Compound  Symmetry  Functional  Polycrystalline shear modulus in the Voigt-Reuss-Hill approximation [GPa]  Hill-averaged Young's modulus [GPa]  C11 [GPa]  C12 [GPa]  C13 [GPa]
O2SrTeZr  P4/mmm  DFT-PBEsol  48.61  124.2  240.5  103.2  19.03